Calculated properties

Mg2Ge2P3Bi [C2] by DFT (PBEsol) (remark: doubtful) → static relative permittivity 16.5
InAlGa2Se6 [Cm] by DFT (PBEsol) (remark: doubtful) → static relative permittivity 17.5
K2CdSnS4 [I-42m], under 4.5 GPa by DFT (PBEsol) → static relative permittivity 8.9
Mg3CdTeS3 [R3m], ε_[11-20] = +1%, uniaxial by DFT (r2SCAN) → static relative permittivity 7.4
La2Hf2O7 [C2/m] by DFT (PBEsol) → static relative permittivity 11.2 [observed: La2Hf2O7 (phase not stated): static permittivity 22 (298 K, 25 nm epitaxial film on Si(001), high frequency, approximate, C-V accumulation capacitance)]
LiScNiGe [F-43m] by DFT (PBEsol) (remark: doubtful) → static relative permittivity 27.7
Mg5S4Te [I-4m2] by r2SCAN+D3(BJ) → static relative permittivity 6.6
Sr3AsBr3 [Pm-3m] by DFT (r2SCAN) → static relative permittivity 9.3
Na3MoO3F3 [R3] by DFT (PBEsol) → static relative permittivity 6.6
NaZr2N3 [P-3m1] by DFT (r2SCAN) → static relative permittivity 36.7
Cs2CaMg2S4 [C2/m] by DFT (r2SCAN) → static relative permittivity 8.5
alpha-CdP2, ε_[010] = -1.5%, uniaxial by r2SCAN+D3(BJ) → static relative permittivity 10.4
MgBe3S2Te2 [R3m] by DFT (PBEsol) (remark: doubtful) → static relative permittivity 9.8
MgGeP2O8 [C2/m], ε_[001] = +2%, uniaxial by DFT (PBEsol) → static relative permittivity 9.9
Cs2AgTaSe4 [Fddd], ε_[010] = -1%, uniaxial by DFT (PBEsol) → static relative permittivity 7.5
CsAuF6 [R-3], (10-10) biaxial strain, ε = -1% by DFT (r2SCAN) → static relative permittivity 4.3
Ag2ScInBr6 [R3] by DFT (r2SCAN) → static relative permittivity 14.0
MgTe [F-43m], +2% uniaxial deformation along [001], cell otherwise fixed by DFT (PBEsol) → static relative permittivity 8.0 [observed: unstrained MgTe (β, wurtzite, P63mc): static permittivity 6.1]
Na2H2Cl3F [Pm] by DFT (r2SCAN) → static relative permittivity 8.8
BaZnBO3F [P-6], under biaxial strain of +3% in the (11-20) plane, other dimensions fixed by DFT (PBEsol) → static relative permittivity 15.7
tetragonal LiYO2 by r2SCAN+D3(BJ)-ATM → static relative permittivity 34.6
Mg2ZnCdS4 [I-4] by DFT (PBEsol) → static relative permittivity 7.9
InAl3Sb4 [Pmm2], ε_[100] = -1.6%, uniaxial by DFT (r2SCAN) → static relative permittivity 12.6
ZnSe [P6_3mc] by DFT (r2SCAN) → static relative permittivity 9.4 [observed: ZnSe (zincblende, F-43m): static permittivity 9.2]
K2AgNbO4 [I-4] by DFT (PBEsol) → static relative permittivity 7.5
Mg2Bi2S4BrCl [Cm] by DFT (PBEsol) → static relative permittivity 22.4
Ta2O5 [C2/m], (100) biaxial strain, ε = +1% by DFT (r2SCAN) → static relative permittivity 16.4 [observed: unstrained Ta2O5 (β): static permittivity 24 (292 K, at 1 kHz)]
Sr2LuBiO6 [C2/m] by DFT (PBEsol) → static relative permittivity 27.4
Ba4N2HCl [R-3m], keeping the Sr4N2HCl lattice by r2SCAN+D3(BJ)-ATM (remark: doubtful) → static relative permittivity 42.6
BeZnTe2 [R3m] by DFT (PBEsol) (remark: doubtful: it relaxed to a cell whose proportions differ from the given one's by over 8%) → static relative permittivity 10.0
Sr2ScNbO6 [C2/m], shear strain of +1.2% between the [001] and [010] directions by DFT (PBEsol) → static relative permittivity 43.6
InSbO4 [C2/m] by DFT (PBEsol) (remark: doubtful) → static relative permittivity 13.7